Within ωB97M(2)//PBE0-D3(BJ), the gas-phase reaction B(vinyl)3 → B(vinyl)2 + vinyl (remark: not checked against measurements) is found to have a reaction enthalpy for bond cleavage at 298 K of 465.2 kJ mol⁻¹.

the gas-phase reaction Zr(NMe2)4(NCMe) → Zr(NMe2)4 + MeCN (NCMe: acetonitrile) was studied in ωB97M(2)//PBE0-D3(BJ) (remark: not checked against measurements), where its reaction enthalpy for bond cleavage at 298 K equals 28.8 kJ mol⁻¹.

the gas-phase reaction SnCl2(NMe3) → SnCl2 + NMe3 was studied in r2SCAN-D4//PBE0-D3(BJ) (remark: not checked against measurements), where its reaction enthalpy for bond cleavage at 298 K equals 110.7 kJ mol⁻¹.

Within CCSD(T)//PBE0-D3(BJ), the gas-phase reaction Zr(MeCp)(NH2)3 → Zr(MeCp)(NH2)2 + NH2 (remark: not checked against measurements) is found to have a reaction enthalpy for bond cleavage at 298 K of 394.9 kJ mol⁻¹.

Within r2SCAN-D4//PBE0-D3(BJ), the gas-phase reaction Rh(hfac)3 → Rh(hfac)2 + hfac (hfac: hexafluoroacetylacetonato) (remark: not checked against measurements) is found to have a reaction enthalpy for bond cleavage at 298 K of 333.5 kJ mol⁻¹.

Within ωB97M-V//PBE0-D3(BJ), the gas-phase reaction In(CF3)Cl2 → InCl2 + CF3 (remark: not checked against measurements) is found to have a reaction enthalpy for bond cleavage at 298 K of 234.8 kJ mol⁻¹, a ΔG (298 K, 1 bar) of 188 kJ mol⁻¹, a ΔG (500 K, 1 bar) of 154 kJ mol⁻¹ and a ΔG (700 K, 1 bar) of 121 kJ mol⁻¹.

the gas-phase reaction AlI2 → AlI + I was studied in CCSD(T)//PBE0-D3(BJ) (remark: not checked against measurements), where its reaction enthalpy for bond cleavage at 298 K equals 156.4 kJ mol⁻¹.

the gas-phase reaction La(OMe)3 → La(OMe)2 + OMe was studied in CCSD(T)//PBE0-D3(BJ) (remark: not checked against measurements), where its reaction enthalpy for bond cleavage at 298 K equals 445.4 kJ mol⁻¹.